Computed values

ZnCu (P6₃/mmc) by PBEsol => computed bandgap 0.00 eV; vs experiment: ZnCu (Pm-3m): band gap = 0 eV (metallic, no gap)
Ti₂HfCN₂ (P3m1) by r²SCAN => E_f -1.64 eV/atom
HfTiN₂ (R3m) by LDA => volume per atom 12.8 Å³ per atom
rock-salt HfC (Fm-3m), at 8 GPa by r²SCAN => volume per atom 12.1 Å³ per atom